[LAK] ZnRhSc2 (Fm-3m) (remark: doubtful: it includes the strain energy of another functional's geometry): ΔEf = -0.68 eV per atom